DFT results

| Compound | Symmetry | System | Functional | Remark | Result |
|---|---|---|---|---|---|
| Mo (molybdenum) | Im-3m | isolated 1.18 nm thick (111) slab, 13 atomic planes, ordered array of 5.8 H adatoms per nm² on the upper surface | r2SCAN | this method missed its lab check on elements' work functions | electron work function W, mean of the top and bottom sides 4.03 eV |
| restructured form of adsorbate-free C54-TiSi2(001) after adsorbing 11.5 Br per nm² | - | periodic surface cell, 1.57 nm² in area | rev-vdW-DF2//r2SCAN+rVV10 | a rebuilt layer, which a real surface needn't reach | electronic work function 5.30 eV; work function shift with respect to the unmodified surface 0.72 eV |
| atomic H adsorbed on the Al/Cu-terminated (001) surface of η2-CuAl (axis setting b < c < a) | - | slab area 1.23 × 10⁻¹⁴ cm² per cell | rev-vdW-DF2 | - | work function of the adsorbate-covered surface at 8.1 per nm² 5.19 eV; Δq_Bader per adsorbate (mean, negative for electron gain) at 8.1 nm⁻² -0.60 e |
| W(100) surface carrying 10.0 adsorbed fluorine atoms per nm², with no termination before adsorption | - | periodic surface cell, 0.80 nm² in area | RPBE//r2SCAN+rVV10 | r2SCAN+rVV10 missed its lab check on level shifts; r2SCAN+rVV10's magnetism here may be an artefact | electronic work function 6.60 eV; work function shift with respect to the unmodified surface 2.43 eV |
| TiAl (titanium monoaluminide) | P4/mmm | isolated 1.85 nm thick (111) slab, 8 atomic layers thick, indices refer to the four-atom unit cell | RPBE on rescaled r2SCAN geometries | this method missed its lab check on elements' work functions | electron work function 4.19 eV |
| H/ZrN(100) with 4.8 H atoms nm⁻² adsorbed on the originally clean surface | - | periodic surface cell, 0.84 nm² in area | r2SCAN+rVV10 | a rebuilt layer, which a real surface needn't reach | electronic work function 3.67 eV; work function shift with respect to the unmodified surface 1.39 eV |
| Cu (copper) | Fm-3m | isolated 1.14 nm thick (110) slab, 9 atomic planes, ordered array of 5.5 O adatoms per nm² on the upper surface | RPBE on rescaled r2SCAN geometries | this method missed its lab check on elements' work functions | electron work function W, mean of the top and bottom sides 4.79 eV |
| Ag (metallic silver) | Fm-3m | isolated 0.71 nm thick (111) slab, 3 atomic planes, ordered array of 6.9 H adatoms per nm² on the upper surface | RPBE on rescaled r2SCAN geometries | this method missed its lab check on elements' work functions | electron work function W, mean of the top and bottom sides 4.36 eV |
| Ta2N (tantalum heminitride) | P-3m1 | unsupported nanowire of diameter 1.08 nm with its axis along [2-1-10], made, 21 atoms per unit cell, composition Ta14N7 | r2SCAN | this method missed its lab check on elements' work functions; magnetic here, unlike the bulk, perhaps spuriously | electron work function 4.21 eV |
| Ni (nickel) | Fm-3m | isolated 1.8 nm thick (111) slab, 9-layer slab | RPBE on rescaled PBEsol geometries | this method missed its lab check on elements' work functions | electron work function 4.81 eV |
| Ni2Si (dinickel silicide) | Pnma | unsupported nanowire of diameter 0.76 nm with its axis along [001], made, 30 atoms per unit cell, composition Ni20Si10 | RPBE on rescaled r2SCAN geometries | this method missed its lab check on elements' work functions | electron work function 4.54 eV |
| TaC | Fm-3m | free-standing 1.74 nm thick (110) film, 11 atomic layers | RPBE on rescaled r2SCAN geometries | this method missed its lab check on elements' work functions | electron work function 3.88 eV |
| Ta2Si | I4/mcm | free-standing 0.72 nm thick (100) film, 7 atomic layers, both faces Si-terminated | r2SCAN | this method missed its lab check on elements' work functions | electron work function 4.64 eV |
| Ni2Al3 | P-3m1 | isolated 1.2 nm thick (11-20) slab, 6-layer slab | r2SCAN | this method missed its lab check on elements' work functions | electron work function 4.80 eV |
| Cp adlayer on silicon-terminated Mo5Si3(110) | - | slab area 1.68 × 10⁻¹⁴ cm² per cell | rev-vdW-DF2 | - | work function of the adsorbate-covered surface at 4.2 per nm² 4.32 eV; Δq_Bader per adsorbate (mean, negative for electron gain) at 4.2 nm⁻² -0.78 e; work function of the adsorbate-covered surface at 4.8 per nm² 4.07 eV; Δq_Bader per adsorbate (mean, negative for electron gain) at 4.8 nm⁻² -0.65 e; work function of the adsorbate-covered surface at 6.0 per nm² 4.20 eV; Δq_Bader per adsorbate (mean, negative for electron gain) at 6.0 nm⁻² -0.54 e |
| Nb (columbium) | Im-3m | isolated 3.99 nm thick (110) slab, 17-layer slab | PBEsol on rescaled r2SCAN geometries | this method missed its lab check on elements' work functions | electron work function 4.61 eV |